Simulation summary

amine-functionalized monoclinic HfO₂(001) bearing 3.8 bridging NH₂ and 3.8 bridging OH groups per square nanometer, HfCl4 adsorbed on a full inhibitor layer of butanethiol (bound by BuSH + NH2* → C4H9S* + NH3; 3.8 per nm²), less one molecule per cell,, 1.06 nm² cell | HSE06-D3(BJ)//r²SCAN+rVV10 (remark: not checked against measurements; the slab has a lower form) | adsorption energy for molecular (undissociated) adsorption, negative if favorable -2.43 eV